r2SCAN predicts that Mg$_{13}$Rh (space group C2/m) has a mean Bader basin volume (Mg) of 15.9 Å³ and a mean Bader basin volume (Rh) of 82.0 Å³.

r2SCAN gives Sr$_{3}$PtZn$_{3}$ (space group C2/m) a mean Bader basin volume (Sr) of 22.6 Å³, a mean Bader basin volume (Pt) of 32.1 Å³ and a mean Bader basin volume (Zn) of 30.3 Å³.